First-principles data

C7H8ClNO (P21/c); r2SCAN+rVV10 shifted to the HSE06 gap; refractive index at 589 nm (along b) 1.61; refractive index at 589 nm (perpendicular to the bc plane) 1.88; refractive index at 589 nm (along c) 1.92
PtCu2Ho2Ba3O10 (C2/m); r2SCAN shifted to the HSE06 gap; refractive index at 589 nm (at 45° from c) 2.06; refractive index at 589 nm (along b) 2.07; refractive index at 589 nm (at 29° from a) 2.20
Mn2FeAlO6 (P1); r2SCAN+U shifted to the HSE06 gap; refractive index at 589 nm (at 36° from b) 2.46; refractive index at 589 nm (at 44° from c) 2.63; refractive index at 589 nm (at 18° from a) 2.96
HfZnCl6 (P-31c); r2SCAN+rVV10 shifted to the HSE06 gap; refractive index at 589 nm (across c) 1.94; refractive index at 589 nm (along c) 1.89
Gd2SrO4 (Pnma); r2SCAN shifted to the HSE06 gap; refractive index at 589 nm (along a) 1.98; refractive index at 589 nm (along b) 2.03; refractive index at 589 nm (along c) 2.01
BaZn2B2O6 (P-1); r2SCAN shifted to the HSE06 gap; refractive index at 589 nm (at 44° from c) 1.65; refractive index at 589 nm (at 32° from b) 1.70; refractive index at 589 nm (at 57° from c) 1.73
SrAgAsO4 (Cmcm); r2SCAN shifted to the HSE06 gap; refractive index at 589 nm (along a) 1.80; refractive index at 589 nm (along b) 1.84; refractive index at 589 nm (along c) 1.85
LaCrUO6 (P-31c); r2SCAN+U shifted to the HSE06 gap; refractive index at 589 nm (across c) 2.18; refractive index at 589 nm (along c) 2.04
K2TeI2Cl4 (I4/m); r2SCAN+rVV10 shifted to the HSE06 gap; refractive index at 589 nm (across c) 2.14; refractive index at 589 nm (along c) 2.91
BaSiTe3 (P-1); r2SCAN+rVV10 shifted to the HSE06 gap; refractive index at 589 nm (at 23° from a) 3.03; refractive index at 589 nm (at 40° from c) 3.50; refractive index at 589 nm (at 26° from b) 3.75
Rb2CsOCl (Amm2); r2SCAN+rVV10 shifted to the HSE06 gap; refractive index at 589 nm (along a) 1.74; refractive index at 589 nm (along b) 1.79; refractive index at 589 nm (along c) 1.76
KMgAuSe2 (Cmme); r2SCAN+rVV10 shifted to the HSE06 gap; refractive index at 589 nm (along a) 2.43; refractive index at 589 nm (along b) 2.45; refractive index at 589 nm (along c) 2.47